Ca4IrPt [C2/c] | SevenNet-l3i5 (machine-learned potential) | formation energy: -0.59 eV per atom
Ga₂InAs₃ [No. 20], Mg_In, 1 in 4 | PBEsol (remark: doubtful: it relaxed to a cell whose proportions differ from the given one's by over 8%) | substitution energy: 0.09 eV
Ni₃Cu₃Pt₄Ir₄ [No. 1] | r²SCAN | volume: 13.3 Å³ per atom
SrTa2Nb2O6 [P4/mmm], neutral O vacancy (3-fold site), 33-atom cell, from the pure elements | PBEsol | formation energy: 6.12 eV
AlKFr₂Cl₆(110) surface [No. 225], 11.2 Å film | PET-MAD-S 1.6 (machine-learned potential) | surface energy: 0.24 J/m²
In₆Mg₅Sr, film, in (010) orientation,, about 7 Å thick ({110} on the underlying tetragonal axes), with Al for the outermost In | PBEsol | work function: 3.82 eV
Nb₂CN [No. 44], S_N, 25% S | LAK | density of states within about 0.4 eV of the Fermi level: 0.446 states/eV per atom
ZnRhSb [No. 216], Si_Sb, 1 in 8 | PBEsol | substitution energy: 0.05 eV
Gd2NCl3 [Pbcn], neutral Cl vacancy (8-fold site), 24-atom cell | r²SCAN (remark: doubtful) | net spin moment of the cell: 57 μB
hexagonal lithium peroxide [No. 194], Fe_Li (site 1 of 2), 1 in 36 | TASK | net spin moment of the cell: 5 μB | largest spin moment on one atom: 3.812 μB
BiLuO₃ [No. 161], Sb_Bi, 25% Sb | HSE06 | theoretical widest gap near the Fermi level: 4.374 eV | theoretical gap between filled and empty levels: 4.374 eV
ferric arsenate(100) surface [No. 31], 5.8 Å film | PBEsol (remark: not the ground state) | surface energy: 0.56 J/m²